Computed values

At the SOGGA11 level, As incorporated on the Ge sublattice (10-fold site) in HfTi₃Ge₂Si₆ (C2) (substituted fraction x = 1/6) shows a density of states within about 0.4 eV of the Fermi level of 0.345 states/eV per atom.